formula, space group, theory, theoretical band gap [eV], measured
Hg4HfCl6, C2/m, r2SCAN meta-GGA, 1.7, -
zavaritskite (bismuth oxide fluoride), -, r2SCAN+rVV10, 3.8, band gap 3.4 eV
CaMg2GaN3 (calcium magnesium gallium nitride), R3m, HSE06 hybrid DFT, 2.2, -
Tl2RbBSe3, P21/c, HSE06 hybrid DFT, 2.6, -
NaBaSb (sodium barium antimonide), P63/mmc, r2SCAN+rVV10, 0.6, -
chromium(VI) oxide (CrO3), Cmcm, HSE06 hybrid DFT, 2.4, CrO3 (Ama2): optical gap 2.0 eV
ordered Cs0.5Rb0.5WO3F, P1, HSE06 hybrid DFT, 3.0, -
strontium fluorosilicate (SrSiF6), R-3m, r2SCAN+rVV10, 8.7, -